1. the gas-phase dissociative electron attachment e⁻ + SiMe2(OEt) → SiMe(OEt)⁻ + CH3: ωB97M-V//ωB97X-D3(BJ) (remark: not checked against measurements) thermochemical threshold E_th(0 K) 2.09 eV
2. InGaZnO4 quenched into the amorphous state at 3 K ps⁻¹, Zn atom (bonded to 5 O at 1.99 to 2.19 Å), quenched sample no. 8, free of defects: r2SCAN with semicore states (remark: such values missed their lab check; a learned potential made the glass) C_Q (e²qQ/h) of ⁶⁷Zn -16.7 MHz
3. V_O near the interfaces of a HfO2/SiO2 bilayer on Si(001), 2.6 Å into the amorphous SiO2 from interface 1, the upper (001) face of Si against SiO2, total charge 0, reaction: among the atoms of Si-Si + HF, a step that breaks F-H and forms Hf-O, O-Hf, Si-H and Si-F: r2SCAN+rVV10 (remark: one path at one site in one model; not checked against measurements) E_FS − E(site⁰) − E(HF, gas) -3.64 eV
4. bare p(2×2) reconstruction of Ge(100), dimers buckled, reaction HfCl3* → HfCl2* + Cl* (further dissociation; following HfCl4 → HfCl3* + Cl*; the grafted Hf is bonded to two Ge of the surface), in-plane supercell area 1.28 nm²: HSE06-D3(BJ)//r2SCAN+rVV10 (remark: not checked against measurements) ΔE‡ 1.74 eV
5. the reaction Mo((CH3)3CN)(N(CH3)2)2* → Mo(N(CH3)2)2* + (CH3)3CN* on Si-terminated hexagonal MoSi2(10-11): RPBE//rev-vdW-DF2 (remark: this method puts whole depositions too far uphill) ΔE_rxn (species adsorbed separately) -0.65 eV
6. gaseous CoCl2(PMe3), name: dichloro(trimethylphosphine)cobalt: B2GP-PLYP-D3(BJ)//ωB97X-D3(BJ) (remark: not checked against measurements; spin-contaminated) adiabatic IP 8.30 eV
7. non-crystalline In–Ga–Zn oxide with [In]:[Ga]:[Zn] = 4:2:3, O atom (bonded to 2 In and 2 Zn; 2.77 Å from the defect) at an O vacancy (charge 0; the missing O was bonded to 2 In and 1 Ga; nearest metals Ga at 1.4 Å, In at 1.8 Å, In at 2.3 Å, Zn at 2.7 Å and Zn at 3.4 Å): HSE06 on r2SCAN geometries (remark: such values missed their lab check; a learned potential made the glass) NQCC C_Q for ¹⁷O 2.28 MHz
8. PF3⁻ + Ir(PF3)3 fragmentation channel in DEA to gaseous Ir(PF3)4: ωB97M-V//ωB97X-D3(BJ) (remark: not checked against measurements) thermochemical threshold E_th(0 K) 2.11 eV